Calculated properties

one-shot HSE06 on r²SCAN+rVV10 orbitals and geometries run on t-ZrO2 (101) slab in vacuum (P42/nmc, 6 cation layers), indexed to lattice parameters 3.6, 3.6 and 5.2 Å, clean slab, each 45 Å² surface cell containing 1 O vacancy and 2 Lu on outermost-layer Zr sites (remark: not checked against measurements) finished: Lu doping energy relative to bixbyite Lu2O3 as reactant and monoclinic ZrO2 as product = -0.466 eV per Lu